DFT results

(benzene)(1,3-cyclohexadiene)ruthenium adsorbed on β-Si3N4(0001) with 6.0 NH2 and 6.0 NH per nm², adsorbed as the whole molecule, 0.67 per square nanometre by r2SCAN+rVV10 → net Bader charge of the adsorbate -0.02 e, change in vacuum level on adsorption 0.00 eV
4H-SiC in P63mc, P on Si's site next to a vacancy of C, in its lowest form at each charge by DFT (r2SCAN) (remark: not checked against measurements) → relaxation volume in charge state 0 -2.0 Å³, strain derivative of the formation energy in charge state 0 under tensile biaxial strain in the (001) plane 232 meV/%, lowest slope of formation energy vs. tensile strain among defect orientations, uniaxial stress along [100], charge 0 44 meV/%, strain derivative of the defect formation energy for uniaxial stress along [100] (tensile strain positive), charge state 0, maximum over defect orientations 191 meV/%
amorphous Al2O3 surface bearing 7.2 OH groups per nm², tetrakis(tert-butoxo)hafnium adsorbed, A = 2.22 nm² per cell by r2SCAN+rVV10 (remark: includes a surface proton's move; one patch of a glass that a learned potential made; the slab has a lower form) → supercell dipole moment change due to adsorption, positive when the positive end points to the vacuum 0.47 e Å, ΔZPE for adsorption 0.18 eV, entropy of adsorption in the harmonic approximation at 250 °C and 1 bar -328 J/(mol K)
a (110) superlattice of perovskite SrTiO3 and BaTiO3, 1 and 1 cation planes in turn, stress-free, space group Pm, pseudocubic axes a ≤ b by DFT-PBEsol (remark: the same calculation in PBEsol on the r2SCAN+rVV10 structure missed its lab check) → optical relative permittivity parallel to a 6.03, high-frequency relative permittivity ε_∞ in the b direction 6.03, ε_∞ along c 6.24
carbon outdiffusion at the ruthenium (0001) surface, C areal density 1.7 nm⁻², from the energetically preferred site 2.15–4.3 Å below the surface to that in the top 2.15 Å by r2SCAN+rVV10 + harmonic transition-state theory on rescaled rev-vdW-DF2 geometries and vibrations → log₁₀ rate constant (s⁻¹) at 200 °C -8.5, log₁₀ rate constant (s⁻¹) at 300 °C -4.8, log₁₀ rate constant (s⁻¹) at 400 °C -2.1
InGaZnO4 in the amorphous state, O atom (bonded to 2 In and 1 Ga at 1.82 to 2.11 Å), sample 7, generated by quenching, no defect introduced by r2SCAN with semicore states (remark: such values missed their lab check; a learned potential made the glass) → ¹⁷O C_Q 5.86 MHz
cyclo[C(CH2CH3)(SiH3)CHCHCHCH] adsorbed on Ni/Si-terminated NiSi(010) (axes b < a < c) by detailed balance with unit sticking on rev-vdW-DF2 (remark: this method missed its lab check on binding energies) → log10 of the thermal desorption rate constant k_des in s⁻¹ at 200 °C -8.4, log10 of the thermal desorption rate constant k_des in s⁻¹ at 300 °C -3.4, log10 of the thermal desorption rate constant k_des in s⁻¹ at 400 °C 0.1
gaseous Hguan, name: N,N'-diisopropyl-N'',N''-dimethylguanidine by ωB97M-V//ωB97X-D3(BJ) → vertical ionization potential 7.96 eV, adiabatic IP 7.14 eV
the reaction Al(CH3CH(CH2)CH3)3Cl* + Ni(tmeda)Cl* → Ni(CH3CH(CH2)CH3)(tmeda)Cl* + Al(CH3CH(CH2)CH3)2Cl* on Al/Ni-terminated NiAl(110), tmeda: tetramethylethylenediamine by harmonic transition-state theory on rev-vdW-DF2 (remark: this method missed its lab check on barriers; only an estimate, as no saddle converged; further bonds break past the saddle) → log10 k_fwd (s⁻¹ per site, unit coverages) at 200 °C -8.7, log10 k_fwd (s⁻¹ per site, unit coverages) at 300 °C -4.8, log10 k_fwd (s⁻¹ per site, unit coverages) at 400 °C -2.0, 300 °C reverse rate constant per site at unit coverages, log10(k/s⁻¹) -2.7
Ge-O bond breaking by H3PO4(aq) in a cluster model of germanium (GeH(GeH3)2-OH), 3 added explicit waters, c(etchant) = 1 mol/L, direct no-adduct path instead of the lowest path located by PBE0-D3(BJ)/SMD//B3LYP-D4 (remark: this method missed its lab check; rough, as a constrained structure stands in for a saddle) → activation free energy at 25 °C (largest rise from the reactants or any earlier minimum) 56.9 kJ mol⁻¹
monoclinic HfO2 in P21/c, interstitial H next to interstitial H, net spin 1 μB at charge -1 and 0 μB at charge -2, in a metastable form at charge -2 by DFT (r2SCAN) (remark: one charge is never the lowest (negative U); the pair isn't bound at some charges) → ΔQ (-1/-2) 4.71 amu^½ Å, largest shift in atomic position between the relaxed -1 and -2 charge states 0.92 Å
the reaction Zn(C2H5)(acac)* → Zn(acac)* + C2H5* on Cu(111), acac: acetylacetonate by harmonic transition-state theory on rev-vdW-DF2 (remark: this method missed its lab check on barriers) → log10 of the rate constant of the forward reaction in s⁻¹ at 200 °C 9.5, log10 of the rate constant of the forward reaction in s⁻¹ at 300 °C 10.1, log10 of the rate constant of the forward reaction in s⁻¹ at 400 °C 10.4, 300 °C reverse rate constant per site at unit coverages, log10(k/s⁻¹) 10.5, log10 of the reactive sticking coefficient at 300 °C 0.0
pristine Si(001)(2×1), band of the Sn-H stretch of SnH3 bonded to Si (the lower in wavenumber of 2 such; one mode per cell) at the reacting site after the step SnH4(g) → SnH3* + H* (at the two atoms of one dimer (bare Si and bare Si)), in-plane cell area of 2.4 nm² by r2SCAN+rVV10 (remark: the product may have lower forms) → mean length of the bonds involved in the stretch 1.721 Å, Cartesian IFC between the bonded atoms in the bond direction 11.9 eV/Å²
breaking of the Si–O bond in the SiO2 model compound Si(OSiH3)2(OH)-OSiH3 by ethanoic acid under aqueous conditions, 3 additional explicit H₂O, etchant at 1 mol L⁻¹, associative reaction path by r2SCAN-D4/SMD//B3LYP-D4 (remark: this method missed its lab check; the change with temperature is unreliable) → decadic logarithm of the Eyring–Polanyi rate per bond in s⁻¹ at 80 °C with etchant at 1 mol dm⁻³ -0.4
gallium mononitride in P6_3mc, wurtzite, [2-1-10] tension at a fixed hydrostatic pressure of 4 GPa, other stress components relaxed, stress and strain relative to the hydrostatic state by DFT (r2SCAN) → ΔV/V_0 at 1% tensile strain 0.5 %, ΔV/V_0 at 2.5% tensile strain 1.1 %, ΔV/V_0 at 5% tensile strain 2.2 %, ΔV/V_0 at 7.5% tensile strain 3.2 %, ΔV/V_0 at 10% tensile strain 4.0 %, ΔV/V_0 at 12.5% tensile strain 4.7 %
Ca-doped wurtzite ZnO with Ca on 4.17% of cation sites, no applied stress, one SQS realization with cell contents Zn46Ca2O48 by HSE06 on r2SCAN+rVV10 geometries (remark: this method missed its lab check) → theoretical band gap (counting any defect levels) 2.7 eV
amorphous TiO2 with 4.1 OH per nm², reaction O-H* + MoO2Cl2 → O-MoO2Cl* + HCl at a full inhibitor layer of acetic acid (bound by AcOH + OH* → C2H3O2* + H2O; 4.1 per nm²), less one molecule per cell,, 1.46 nm² cell, gas at 10 Pa by transition-state theory on HSE06-D3(BJ)//r2SCAN+rVV10 (remark: not checked against measurements; one patch of a glass that a learned potential made; with estimated vibrations) → Arrhenius activation energy referenced to the adsorbed state at 400 °C 0.79 eV, log k (base 10, k in s⁻¹) for the surface reaction from the adsorbed state at 400 °C 7.3, log10 of the rate constant of the reverse reaction in s⁻¹ at 400 °C 9.0, log10 of the probability of reaction per gas-surface collision at 400 °C -1.8
SiO2 in the amorphous state, one CO molecule by transition-state theory on r2SCAN+rVV10 (remark: not checked against measurements; a learned potential made the glass; uncertain by an order of magnitude or more; a real film may be far more permeable) → median log10 gas permeability over 5 cells (mol·m⁻¹·s⁻¹·Pa⁻¹, dilute limit, 25 °C) -28.1, median log10 gas permeability over 5 cells (mol·m⁻¹·s⁻¹·Pa⁻¹, dilute limit, 200 °C) -23.5, median log10 gas permeability over 5 cells (mol·m⁻¹·s⁻¹·Pa⁻¹, dilute limit, 400 °C) -21.1, median log10 gas permeability over 5 cells (mol·m⁻¹·s⁻¹·Pa⁻¹, dilute limit, 900 °C) -18.5
SiBr3* dissociation to SiBr2* + Br* over Si-terminated TiSi(210) (lattice constants b < c < a) by harmonic transition-state theory on RPBE//rev-vdW-DF2 → log10 of the rate constant of the forward reaction in s⁻¹ at 200 °C 11.8, log10 of the rate constant of the forward reaction in s⁻¹ at 300 °C 12.0, log10 of the rate constant of the forward reaction in s⁻¹ at 400 °C 12.1, 300 °C reverse rate constant per site at unit coverages, log10(k/s⁻¹) 10.4
aqueous-phase ligand exchange equilibrium [Fe(NH3)3(H2O)3]³⁺ + NH3 ⇄ [Fe(NH3)4(H2O)2]³⁺ + H2O by r2SCAN-D4/SMD//B3LYP-D4 with no outer waters (remark: the same calculation in ωB97M-V/SMD missed its lab check; the method's mean absolute error on like measurements is 8.8 log units) → log10 of the stability constant at 25 °C 4.5
the gas-phase dissociative ionization e⁻ + MoBr(CO)4 → MoBr(CO)3 + CO⁺ + 2 e⁻ by ωB97M-V//ωB97X-D3(BJ) (remark: not checked against measurements) → thermodynamic threshold (T = 0 K) 15.20 eV
Σ3 (111)[1-10] symmetric tilt grain boundary in CsCl-type IrAl, pulled along its normal at 0 K with the lateral lattice held, 32-site bicrystal 4.2 Å across at its narrowest with boundaries 14 Å apart by DFT (r2SCAN) (remark: not checked against measurements) → change in the ideal tensile strength from the perfect crystal's (that being pulled the same way in its smallest cell) -20.4 %
free pair of neutral argon and ruthenium atoms, lowest potential curve found, separated-atom asymptote set to zero by scalar-relativistic CCSD(T) (remark: not checked against measurements) → interaction potential at an internuclear distance of 0.3 Å 5613.7 eV, interaction potential at an internuclear distance of 0.35 Å 3895.6 eV, interaction potential at an internuclear distance of 0.4 Å 2704.6 eV, interaction potential at an internuclear distance of 0.45 Å 1936.7 eV, interaction potential at an internuclear distance of 0.5 Å 1427.4 eV, interaction potential at an internuclear distance of 0.6 Å 824.3 eV
Ru(Me-amd) adsorbed on Al-terminated RuAl(100), Me-amd: N,N'-dimethylacetamidinate by rev-vdW-DF2 → net Bader charge of the adsorbate -2.23 e, ΔΦ_ads at an area of 1.07 nm² per adsorbate -0.47 eV, highest harmonic wavenumber of the adsorbate 3061 cm^-1
SiH2OCH3(ads) → CH3O(ads) + SiH2(ads) on TaSi2(10-12) with Si termination by optB88-vdW//rev-vdW-DF2 (remark: the same calculation in rev-vdW-DF2 missed its lab check; the surface itself rearranges) → intrinsic activation energy of the surface step, from the adsorbed reactant 0.27 eV
gas-phase oxidative addition Ru(PhEt) + HI → RuH(PhEt)I, PhEt: ethylbenzene by PW6B95-D3(BJ)//ωB97X-D3(BJ) (ωB97X-V for some structures) (remark: the same calculation in ωB97M-V missed its lab check on transition metals' reaction enthalpies) → ΔH of reaction at 298 K -267.0 kJ mol⁻¹
ZrO2 in Pca21, interstitial Ta by DFT (r2SCAN) (remark: this charge state isn't settled) → nearest-neighbor Ta-O distance (charge state +5) 1.91 Å, nearest-neighbor Ta-O distance (charge state +4) 1.92 Å, nearest-neighbor Ta-O distance (charge state +1) 2.09 Å
Si adatom on NbSi2(10-11) (C40 phase, Si-terminated), ideal, unreconstructed surface by DFT-PBEsol (remark: the same calculation in r2SCAN missed its lab check on pure metals' adatoms; its lowest form is Si vacancy plus 2 × Si adatom; a lower path may exist; may depend on the cell's size; may not be converged with the cell's size; uses lower magnetic states in which it wasn't relaxed; another, rearranged cut of this plane is lower; this ideal face wouldn't be stable in equilibrium) → migration barrier along [010] 0.56 eV, migration energy in the [010] direction referenced to the lowest metastable state on the path 0.39 eV, migration barrier across [010] 0.81 eV, migration energy perpendicular to [010] referenced to the lowest metastable state on the path 0.59 eV, E‡ for migration at right angles to [010], relative to the unreconstructed defect configuration 0.63 eV
Sc+Nb co-substituted HfO2 with the tetragonal P42/nmc structure (cation-site fractions: 3.12% Sc, 3.12% Nb), no applied stress, one SQS realization with cell contents Hf30ScNbO64 by r2SCAN+rVV10 → effective CN of O 3.2, average bond length of O 2.130 Å
gaseous RhHF2, name: difluorohydridorhodium by r2SCAN-D4//ωB97X-D3(BJ) (remark: the singlet is spin-contaminated, so the true gap is probably about twice this) → ΔE(triplet → singlet) excluding zero-point energy 0.32 eV
hydrogenated amorphous silicon nitride (SiN:H) with 20% H (modelled as Si44N62H26), reaction Si-N + H2S → Si-SH + H-N of one molecule with one Si-N bond, at one 1.79 Å bond picked for a low transition state, for a low product and as typical, with the attacked Si bonded to 1 H and 3 N, and the leaving N to 1 H and 2 Si at angles of 109° and 136° to the bond by r2SCAN+rVV10 (remark: barely checked against measurements; the glass is a bond-switching model; probably about 0.2 eV too low, to judge by coupled cluster on molecules; includes a lasting rearrangement of the glass) → energy of the activated complex relative to the free gas and the bare glass 0.15 eV
Al2O3/4H-SiC(0001) stack, C atom (bonded to 1 H at 1.09 Å and 3 Si at 1.86 to 1.88 Å; 0.9 Å into the 4H-SiC from the interface at the C face (000-1) of 4H-SiC) in a stack by r2SCAN ΔSCF on HSE06 geometries (remark: atoms' shifts narrowly missed their lab check; one small model of the interface) → E_B − ⟨E_B⟩ for C 1s (average taken inside the 4H-SiC) 0.40 eV